Simulation summary

Pb2ZrHfO6 (space group Amm2) / DFT (PBEsol) / heat of formation: -2.61 eV per atom